Computed values

Compound & Space group & Functional & Result \\
\hline
La5ZnAl4 & P4/mmm & r²SCAN & mean La Bader volume 25.5 Å³; mean Zn Bader volume 27.1 Å³; mean Al Bader volume 30.1 Å³ \\
Hf6Al2N & Fm-3m, no. 225 & r²SCAN & mean Hf Bader volume 18.4 Å³; mean Al Bader volume 22.3 Å³; mean N Bader volume 11.8 Å³ \\
C18H14Cl2N2Pd & C2/c, no. 15 & r²SCAN+rVV10 & mean N Bader volume 11.6 Å³; mean H Bader volume 6.2 Å³; mean Pd Bader volume 18.3 Å³; mean C Bader volume 10.8 Å³; mean Cl Bader volume 31.2 Å³ \\
Sc2IrGe & P21/m, no. 11 & r²SCAN & mean Sc Bader volume 11.0 Å³; mean Ir Bader volume 27.9 Å³; mean Ge Bader volume 23.8 Å³ \\
Zr3Ni5 & Cmcm, no. 63 & r²SCAN & mean Zr Bader volume 13.7 Å³; mean Ni Bader volume 15.4 Å³ \\
LaGaBr4 & C2/m & r²SCAN+rVV10 & mean La Bader volume 22.0 Å³; mean Ga Bader volume 24.6 Å³; mean Br Bader volume 40.0 Å³ \\
BaMo(BO3)2 & P-1 & r²SCAN+U & mean Ba Bader volume 24.2 Å³; mean Mo Bader volume 10.6 Å³; mean B Bader volume 1.7 Å³; mean O Bader volume 14.9 Å³ \\
CaAgW2O8 & P-1 & r²SCAN & mean Ag Bader volume 16.2 Å³; mean Ca Bader volume 12.2 Å³; mean W Bader volume 9.1 Å³; mean O Bader volume 13.7 Å³ \\
BaZn2Ga2 & P4/nmm, no. 129 & r²SCAN & mean Ba Bader volume 26.1 Å³; mean Zn Bader volume 19.5 Å³; mean Ga Bader volume 22.3 Å³ \\
Ba3Ag3Al8 & Immm, no. 71 & r²SCAN & mean Ba Bader volume 29.1 Å³; mean Ag Bader volume 30.0 Å³; mean Al Bader volume 21.0 Å³ \\
La3Ag3In & C2/m, no. 12 & r²SCAN & mean La Bader volume 27.2 Å³; mean Ag Bader volume 29.5 Å³; mean In Bader volume 27.0 Å³ \\
SrFeGe3 & I4mm & r²SCAN & mean Sr Bader volume 18.2 Å³; mean Fe Bader volume 15.3 Å³; mean Ge Bader volume 22.1 Å³ \\